Simulation summary

Q: What does r2SCAN+rVV10 give for HBr on graphite(0001) (adsorbed as the whole molecule, 0.77 per square nanometre)?
A: The E_def,surf is 0.00 eV, the E_def(adsorbate) is 0.00 eV, the ΔE_int of the deformed adsorbate and slab is -0.19 eV, the Ec^nl contribution to E_ads is -0.13 eV, the zero-point energy change upon adsorption (ΔZPE) is 0.02 eV and the highest harmonic ν̃ of the adsorbate is 2545 cm-1.

Task: estimate the r2SCAN+rVV10 result for MgCp2 adsorbed on Si(100)-(2×1), with one F on each dimer atom (adsorbed as the whole molecule, 0.85 per square nanometre).
Answer: E_def,surf 0.01 eV, E_def(adsorbate) 0.00 eV, ΔE_int of the deformed adsorbate and slab -0.41 eV and Ec^nl contribution to E_ads -0.37 eV

Task: estimate the r2SCAN+rVV10 result for MgCp2 adsorbed on amorphous HfO2 with 6.7 F per nm² (adsorbed as the whole molecule, 0.84 per square nanometre) (remark: partly dissociated, with a bond stretched by over 18%; one small patch, and a learned potential made the glass; the surface is metastable, as it has a lower form; a bond of the surface opens).
Answer: E_def,surf 0.89 eV, E_def(adsorbate) 1.74 eV, ΔE_int of the deformed adsorbate and slab -4.10 eV and Ec^nl contribution to E_ads -0.66 eV

Task: estimate the r2SCAN+rVV10 result for C2H4 adsorbed on monolayer WSe2 (freestanding) (adsorbed as the whole molecule, 0.66 per square nanometre).
Answer: E_def,surf 0.00 eV, E_def(adsorbate) 0.00 eV, ΔE_int of the deformed adsorbate and slab -0.19 eV, Ec^nl contribution to E_ads -0.14 eV, zero-point energy change upon adsorption (ΔZPE) 0.02 eV and highest harmonic ν̃ of the adsorbate 3217 cm-1

Task: estimate the r2SCAN+rVV10 result for SiMe3(NMe2) adsorbed on Cu(100), with half a layer of Cl in fourfold hollows (c(2×2)) (adsorbed as the whole molecule, 0.99 per square nanometre).
Answer: E_def,surf 0.00 eV, E_def(adsorbate) 0.02 eV, ΔE_int of the deformed adsorbate and slab -0.59 eV and Ec^nl contribution to E_ads -0.43 eV

Task: estimate the r2SCAN+rVV10 result for SiH2(NEt2)2 adsorbed on α-cristobalite SiO2(101) with 4.9 F per nm² (adsorbed as the whole molecule, 0.61 per square nanometre).
Answer: E_def,surf 0.01 eV, E_def(adsorbate) 0.02 eV, ΔE_int of the deformed adsorbate and slab -0.64 eV and Ec^nl contribution to E_ads -0.44 eV

Task: estimate the r2SCAN+rVV10 result for F2 on hydroxylated β-Ga2O3(010) with 5.8 nm⁻² terminal and 5.8 nm⁻² bridging OH (adsorbed as the whole molecule, 0.73 per square nanometre) (remark: partly dissociated, with a bond stretched by over 18%; at best metastable, as a reacted form is lower in r2SCAN+rVV10).
Answer: E_def,surf 0.30 eV, E_def(adsorbate) 0.78 eV, ΔE_int of the deformed adsorbate and slab -1.62 eV, Ec^nl contribution to E_ads -0.10 eV, zero-point energy change upon adsorption (ΔZPE) 0.03 eV and highest harmonic ν̃ of the adsorbate 514 cm-1

Q: What does r2SCAN+rVV10 give for ZrCp(NMe2)3 adsorbed on Ge(100)-(2×1), with one H on each dimer atom (adsorbed as the whole molecule, 0.78 per square nanometre) (remark: at best metastable, as a reacted form is lower in r2SCAN+rVV10)?
A: The E_def,surf is 0.01 eV, the E_def(adsorbate) is 0.02 eV, the ΔE_int of the deformed adsorbate and slab is -0.72 eV and the Ec^nl contribution to E_ads is -0.56 eV.

Q: What does r2SCAN+rVV10 give for WF6 adsorption on GaN(0001) with Cl coverage of three quarters relative to the top Ga atoms (adsorbed as the whole molecule, 0.95 per square nanometre) (remark: the slab has an unscreened polarization field)?
A: The E_def,surf is 0.00 eV, the E_def(adsorbate) is 0.00 eV, the ΔE_int of the deformed adsorbate and slab is -0.26 eV and the Ec^nl contribution to E_ads is -0.20 eV.

Task: estimate the r2SCAN+rVV10 result for SiMe3(NMe2) adsorbed on fluorinated wurtzite ZnO(0001), with 5.6 bridging F per nm² (coverage 0.92 per nm², intact) (remark: the slab has an unscreened polarization field; a bond of the surface opens).
Answer: E_def,surf 1.06 eV, E_def(adsorbate) 0.40 eV, ΔE_int of the deformed adsorbate and slab -3.00 eV and Ec^nl contribution to E_ads -0.60 eV

Task: estimate the r2SCAN+rVV10 result for aniline adsorbed on fluorinated hexagonal La2O3(0001), with 15.0 F per nm² (adsorbed as the whole molecule, 0.83 per square nanometre) (remark: one of several forms of this termination; the surface is metastable, as it has a lower form).
Answer: E_def,surf 0.16 eV, E_def(adsorbate) 0.02 eV, ΔE_int of the deformed adsorbate and slab -1.39 eV and Ec^nl contribution to E_ads -0.45 eV

Task: estimate the r2SCAN+rVV10 result for H2O2 adsorbed on bare bixbyite Y2O3(111) (coverage 0.52 per nm², intact) (remark: at best metastable, as a reacted form is lower in r2SCAN+rVV10).
Answer: E_def,surf 0.07 eV, E_def(adsorbate) 0.09 eV, ΔE_int of the deformed adsorbate and slab -1.53 eV, Ec^nl contribution to E_ads -0.14 eV, zero-point energy change upon adsorption (ΔZPE) 0.06 eV and highest harmonic ν̃ of the adsorbate 3392 cm-1

Q: What does r2SCAN+rVV10 give for CHF3* on rutile SnO2(110) fluorinated with 4.7 on-top and 4.7 bridging F per nm² (adsorbed as the whole molecule, 0.78 per square nanometre)?
A: The E_def,surf is 0.01 eV, the E_def(adsorbate) is 0.01 eV, the ΔE_int of the deformed adsorbate and slab is -0.37 eV, the Ec^nl contribution to E_ads is -0.16 eV, the zero-point energy change upon adsorption (ΔZPE) is 0.02 eV and the highest harmonic ν̃ of the adsorbate is 3148 cm-1.

Q: What does r2SCAN+rVV10 give for Mo(CO)6 on an initially clean (100) surface of Si0.5Ge0.5 with tilted (buckled) dimers in a p(2×2) arrangement (adsorbed as the whole molecule, 0.82 per square nanometre) (remark: one random arrangement of the alloy; at best metastable, as a reacted form is lower in r2SCAN+rVV10)?
A: The E_def,surf is 0.01 eV, the E_def(adsorbate) is 0.01 eV, the ΔE_int of the deformed adsorbate and slab is -0.53 eV and the Ec^nl contribution to E_ads is -0.39 eV.

Task: estimate the r2SCAN+rVV10 result for OH on the pristine SrO-terminated (001) surface of tetragonal SrTiO3 (adsorbed as the whole molecule, 0.83 per square nanometre) (remark: the real surface's reconstruction is left out).
Answer: E_def,surf 0.71 eV, E_def(adsorbate) 0.01 eV, ΔE_int of the deformed adsorbate and slab -2.55 eV, Ec^nl contribution to E_ads -0.07 eV, zero-point energy change upon adsorption (ΔZPE) 0.11 eV and highest harmonic ν̃ of the adsorbate 3835 cm-1

Q: What does r2SCAN+rVV10 give for ruthenocene (RuCp2) on the adsorbate-free Nb(110) surface (adsorbed as the whole molecule, 0.81 per square nanometre) (remark: partly dissociated, with a bond stretched by over 18%)?
A: The E_def,surf is 0.67 eV, the E_def(adsorbate) is 7.67 eV, the ΔE_int of the deformed adsorbate and slab is -11.68 eV and the Ec^nl contribution to E_ads is -0.96 eV.

Task: estimate the r2SCAN+rVV10 result for SiH3(NMe2) adsorbed on β-Si3N4(0001) with 6.0 Cl and 6.0 NH per nm² (adsorbed as the whole molecule, 0.67 per square nanometre).
Answer: E_def,surf 0.00 eV, E_def(adsorbate) 0.00 eV, ΔE_int of the deformed adsorbate and slab -0.32 eV and Ec^nl contribution to E_ads -0.22 eV

Task: estimate the r2SCAN+rVV10 result for aniline inhibitor adsorbed on uncovered Ni(100) (adsorbed as the whole molecule, 1.04 per square nanometre).
Answer: E_def,surf 0.24 eV, E_def(adsorbate) 1.03 eV, ΔE_int of the deformed adsorbate and slab -4.46 eV and Ec^nl contribution to E_ads -0.75 eV

Task: estimate the r2SCAN+rVV10 result for Mo(C6H6)2 on clean Co(0001) (adsorbed as the whole molecule, 1.19 per square nanometre) (remark: partly dissociated, with a bond stretched by over 18%).
Answer: E_def,surf 0.47 eV

Task: estimate the r2SCAN+rVV10 result for EtSH adsorbed on hydroxylated monoclinic ZrO2(001), with 7.5 bridging OH per nm² (adsorbed as the whole molecule, 0.93 per square nanometre).
Answer: E_def,surf 0.14 eV, E_def(adsorbate) 0.02 eV, ΔE_int of the deformed adsorbate and slab -1.05 eV and Ec^nl contribution to E_ads -0.33 eV

Task: estimate the r2SCAN+rVV10 result for adsorbed WF6 on a hydroxylated α-Al2O3(1-102) slab with 4.1 terminal OH and 4.1 bridging OH per square nanometre (adsorbed as the whole molecule, 0.82 per square nanometre) (remark: a bond of the surface opens).
Answer: E_def,surf 1.94 eV, E_def(adsorbate) 3.70 eV, ΔE_int of the deformed adsorbate and slab -8.40 eV and Ec^nl contribution to E_ads -0.57 eV

Q: What does r2SCAN+rVV10 give for SiF4 on clean Ti(0001) (adsorbed as the whole molecule, 0.84 per square nanometre) (remark: the slab's magnetism is unchecked; the slab's magnetism is probably much exaggerated; at best metastable, as a reacted form is lower in r2SCAN+rVV10)?
A: The E_def,surf is 0.18 eV, the E_def(adsorbate) is 3.44 eV, the ΔE_int of the deformed adsorbate and slab is -4.83 eV, the Ec^nl contribution to E_ads is -0.26 eV, the zero-point energy change upon adsorption (ΔZPE) is -0.03 eV and the highest harmonic ν̃ of the adsorbate is 901 cm-1.

Q: What does r2SCAN+rVV10 give for MoF6 adsorbate on a clean GaAs(110) substrate (adsorbed as the whole molecule, 0.74 per square nanometre)?
A: The E_def,surf is 0.44 eV, the E_def(adsorbate) is 1.48 eV, the ΔE_int of the deformed adsorbate and slab is -2.81 eV and the Ec^nl contribution to E_ads is -0.36 eV.

Task: estimate the r2SCAN+rVV10 result for WOCl4 adsorbed on bare Mo(110) (coverage 0.89 per nm², intact) (remark: partly dissociated, with a bond stretched by over 18%; at best metastable, as a reacted form is lower in r2SCAN+rVV10).
Answer: E_def,surf 0.56 eV, E_def(adsorbate) 5.79 eV, ΔE_int of the deformed adsorbate and slab -11.85 eV, Ec^nl contribution to E_ads -0.87 eV, zero-point energy change upon adsorption (ΔZPE) -0.02 eV and highest harmonic ν̃ of the adsorbate 477 cm-1

Q: What does r2SCAN+rVV10 give for MoO2Cl2 on fluorinated cubic bixbyite In2O3(111) at 10.1 F nm⁻² (adsorbed as the whole molecule, 0.56 per square nanometre) (remark: one of several forms of this termination; at best metastable, as a reacted form is lower in r2SCAN+rVV10)?
A: The E_def,surf is 1.00 eV, the E_def(adsorbate) is 1.71 eV, the ΔE_int of the deformed adsorbate and slab is -4.39 eV, the Ec^nl contribution to E_ads is -0.51 eV, the zero-point energy change upon adsorption (ΔZPE) is 0.04 eV and the highest harmonic ν̃ of the adsorbate is 1024 cm-1.

Q: What does r2SCAN+rVV10 give for Ru(EtCp)2 adsorbed on a free monolayer of WS2 (coverage 0.72 per nm², intact)?
A: The E_def,surf is 0.00 eV, the E_def(adsorbate) is 0.04 eV, the ΔE_int of the deformed adsorbate and slab is -0.70 eV and the Ec^nl contribution to E_ads is -0.59 eV.

Task: estimate the r2SCAN+rVV10 result for N2* on rutile TiO2(110) chlorinated with 2.6 on-top and 2.6 bridging Cl per nm² (adsorbed as the whole molecule, 0.87 per square nanometre).
Answer: E_def,surf 0.04 eV, E_def(adsorbate) 0.00 eV, ΔE_int of the deformed adsorbate and slab -0.47 eV, Ec^nl contribution to E_ads -0.17 eV, zero-point energy change upon adsorption (ΔZPE) 0.05 eV and highest harmonic ν̃ of the adsorbate 2436 cm-1

Task: estimate the r2SCAN+rVV10 result for MeOH adsorbed on bare GaP(110) (coverage 0.80 per nm², intact).
Answer: E_def,surf 0.14 eV, E_def(adsorbate) 0.03 eV, ΔE_int of the deformed adsorbate and slab -1.31 eV, Ec^nl contribution to E_ads -0.17 eV, zero-point energy change upon adsorption (ΔZPE) 0.06 eV and highest harmonic ν̃ of the adsorbate 3352 cm-1

Q: What does r2SCAN+rVV10 give for WCl5 adsorbate on a clean TiSi2(001) substrate (C54 phase) (adsorbed as the whole molecule, 0.64 per square nanometre) (remark: the thin slab distorts; the surface is metastable, as it has a lower form; at best metastable, as a reacted form is lower in r2SCAN+rVV10)?
A: The E_def,surf is 0.53 eV, the E_def(adsorbate) is 3.56 eV, the ΔE_int of the deformed adsorbate and slab is -10.85 eV, the Ec^nl contribution to E_ads is -0.71 eV, the zero-point energy change upon adsorption (ΔZPE) is 0.02 eV and the highest harmonic ν̃ of the adsorbate is 360 cm-1.

Task: estimate the r2SCAN+rVV10 result for O2 on amorphous Ta2O5 with 4.7 OH/nm² (adsorbed as the whole molecule, 0.79 per square nanometre) (remark: one small patch, and a learned potential made the glass; the surface is metastable, as it has a lower form).
Answer: E_def,surf 0.00 eV, E_def(adsorbate) 0.00 eV, ΔE_int of the deformed adsorbate and slab -0.22 eV, Ec^nl contribution to E_ads -0.14 eV, zero-point energy change upon adsorption (ΔZPE) 0.02 eV and highest harmonic ν̃ of the adsorbate 1619 cm-1

Task: estimate the r2SCAN+rVV10 result for CO adsorbed on monolayer MoSe2 (freestanding) (adsorbed as the whole molecule, 0.66 per square nanometre).
Answer: E_def,surf 0.00 eV, E_def(adsorbate) 0.00 eV, ΔE_int of the deformed adsorbate and slab -0.11 eV, Ec^nl contribution to E_ads -0.08 eV, zero-point energy change upon adsorption (ΔZPE) 0.01 eV and highest harmonic ν̃ of the adsorbate 2185 cm-1